{"formula": "NbAs", "sg": "I41md", "case": "-2.25% uniaxial strain along [110]", "xc": "PET-OMat-S (machine-learned potential)", "E_strain [meV atom⁻¹]": 9.035, "stress along the uniaxial loading direction (positive for tension) [GPa]": -7.162}